DFT results

When an O atom (bonded to 3 In and 1 Ga; 3.83 Å from the defect) at an O vacancy (charge 0; the missing O was bonded to 2 Ga and 1 Zn; nearest metals Ga at 1.4 Å, Ga at 1.6 Å, Zn at 2.2 Å, Ga at 3.3 Å and In at 3.3 Å) in InGaZnO4 in a low-density amorphous state at 5.24 g/cm³ is calculated with HSE06 on r²SCAN geometries (remark: such values missed their lab check; a learned potential made the glass), the ¹⁷O NMR quadrupolar coupling parameter C_Q is -2.80 MHz.